- Pb$_7$Se$_2$Te$_5$ (space group C2/m): rVV10 (remark: doubtful) hole mass (harmonic mean over directions) 0.111 m_e
- ScInW$_2$N$_6$ (space group Pm): r²SCAN (remark: doubtful) hole mass (harmonic mean over directions) 0.906 m_e
- K$_2$GaYO$_4$ (space group P2/m): GGA-PBEsol (remark: doubtful) hole mass (harmonic mean over directions) 1.006 m_e
- Al$_2$InB$_2$As$_5$ (space group Cm): HSE hole mass (harmonic mean over directions) 0.323 m_e, energy of mixing from Al3B2As5 and In3B2As5 in the Imm2 structure 6.344 meV/atom
- Na$_2$CuBi (space group Cmcm): r²SCAN hole mass (harmonic mean over directions) 0.404 m_e, shear modulus (Hill average) 14.30 GPa, Young's modulus (Hill average) 36.11 GPa, Poisson's ratio (Hill average) 0.262, longitudinal speed of sound in a polycrystal 2.929 km/s
- Be3ZnS3Te (space group R3m): GGA-PBEsol hole mass (harmonic mean over directions) 0.405 m_e, shear modulus (Hill average) 47.54 GPa, Young's modulus (Hill average) 119.0 GPa, elastic constant C11 153.6 GPa, elastic constant C12 50.36 GPa
- K$_2$AlGaTe$_4$ (space group I$\bar{4}$2m): r²SCAN hole mass (harmonic mean over directions) 0.617 m_e
- CaZnSe2 (space group R-3m): WC hole mass (harmonic mean over directions) 0.314 m_e, elastic constant C12 45.96 GPa, elastic constant C13 42.20 GPa, elastic constant C33 104.1 GPa
- ScBiAs2O8 (space group Pnc2): HSE hole mass (harmonic mean over directions) 0.865 m_e, energy of mixing from BiAsO4 and ScAsO4 in the Pbcn structure 27.31 meV/atom
- KInMoWO8 (space group P3m1): r²SCAN (remark: doubtful) hole mass (harmonic mean over directions) 2.831 m_e
- LiHfRhSn (space group F$\bar{4}$3m): SCAN hole mass (harmonic mean over directions) 0.568 m_e
- B$_3$P$_2$N (space group P3m1): LDA hole mass (harmonic mean over directions) 0.392 m_e
- Cs$_2$KAl$_3$Bi$_3$H$_3$ (space group R3): r2SCAN+D3(BJ) hole mass (harmonic mean over directions) 0.142 m_e, highest zone-centre vibration of the computed cell 1631 cm⁻¹, energy of mixing from CsAlBiH and KAlBiH in the P3m1 structure 4.854 meV/atom
- Cd$_3$HgZn$_3$Se$_7$ (space group R3m): r²SCAN hole mass (harmonic mean over directions) 0.256 m_e
- CsScTe2 (space group C2/c): HSE hole mass (harmonic mean over directions) 1.172 m_e
- BaCaGe$_4$Se$_{10}$ (space group P1): GGA-PBEsol (remark: doubtful) hole mass (harmonic mean over directions) 0.479 m_e